DFT results

Ni₂GeSi (space group Pmn2₁, no. 31), (010)-oriented surface, 10.7 Å slab / DFT-PBE / work function Φ: 4.6 eV
alpha-Ga₂O₃, (0001)-oriented surface, 4.5 Å slab / HSE06@PBE / CBM depth below vacuum: 3.6 eV; vs experiment: Ga2O3 (C2/m): electron affinity = 4 eV
chalcopyrite CdGeAs₂, Sn on the As site, 1-in-16 replacement / DFT-PBEsol / calculated energy gap between occupied and unoccupied states: 0.000 eV
Pd₂GeSi (space group Pmma, no. 51), (100)-oriented surface, 7.3 Å slab / DFT-PBE / DOS within ~0.2 eV of E_F: 0.375 states/eV per atom